Simulation summary

r²SCAN gives Na5 P3 Si1 in P2<sub>1</sub>/c a ρ of 2.09 g/cm^3, an energy relative to competing phases of -48 meV atom⁻¹ and an atomization energy per atom of 2.79 eV atom⁻¹. HSE06 gives Al1 Li1 Ni3 O5 in Cm a formation enthalpy of -1.99 eV atom⁻¹. r²SCAN gives SrAu3Si in P4/nmm a compression modulus of 88 GPa. r²SCAN gives γ-TiAl a compression modulus of 115 GPa. Measurements on TiAl (γ, P4/mmm) find a bulk modulus of 111 GPa. r²SCAN predicts that Fe5 Ir7 in Cmmm has a magnetization M of 0.18 Bohr magnetons per atom. r²SCAN predicts that the (100) surface of SrMg2Ga2N4 in C2/m has a γ<sub>surf</sub> of 1.17 J/m^2. r²SCAN gives a (001)-oriented F2 In2 O5 Sr3 surface in I4/mmm a valence band maximum below the vacuum level of 3.91 eV. r²SCAN+rVV10 gives Gd1 Rh1 Zn4 in F-43m a maximum local magnetic moment of 7.07 Bohr magnetons, a J<sub>s</sub> of 0.00 T and an energy gain of the FM state over the most stable alternative spin configuration of -6 meV per magnetic atom. r²SCAN gives a (110)-oriented As1 Ca2 surface in I4/mmm a γ<sub>surf</sub> of 0.53 J/m^2. AFQMC on the volume (with the RPA's size correction) gives ilmenite-type ZnTiO3 in R-3 an AFQMC bulk modulus of 179.2 GPa, a V<sub>AFQMC</sub> of 10.34 Å3/atom and an AFQMC volume correction of 0.4 %. HSE06 gives Ho2 O2 Te1 in I4/mmm (remark: 4f levels left out) a calculated E<sub>gap</sub> of 1.58 eV. PBEsol+DMFT at 600 K with a fixed double counting gives Si1 W2 in I4/mcm a percentage of magnetic-ion-derived states at the poorer edge of the DMFT gap E<sub>g</sub>, reported as 0 if E<sub>g</sub> is zero or set by a wide band of 0.00 %. r²SCANh predicts that Ca1 O6 Pb1 Zr2 in Pmc2<sub>1</sub> has a formation enthalpy of -3.16 eV atom⁻¹. r²SCAN+rVV10 predicts that Sn3 Sr1 Te4 in P4/mmm has a ρ of 5.96 g/cm^3, an energy relative to competing phases of 28 meV atom⁻¹ and an atomization energy per atom of 3.49 eV atom⁻¹. r²SCAN gives Ag3 F5 in C2/m a formation enthalpy of -1.28 eV atom⁻¹. r²SCAN gives Mn3FeAl4 in P4/mmm a magnetization M of 0.07 Bohr magnetons per atom.